{"formula": "cubic In₂NiRh", "sg": "Fm-3m", "xc": "HSE06", "DOS within ~0.2 eV of EF [states/eV per atom]": 0.450, "average Fermi velocity [10⁵ m/s]": 7.704}
{"formula": "rhombohedral Zn₂KBO₃Br₂", "sg": "R32", "xc": "HSE06", "formation energy from the elements [eV atom⁻¹]": -1.9}